DFT-HSE06 run on Sn5Sb2Te8 (I4/mmm, no. 139) finished: computed band gap = 0.0 eV
DFT-r2SCAN run on NdBO3 (R-3c, no. 167) (remark: 4f levels left out) finished: computed band gap = 5.2 eV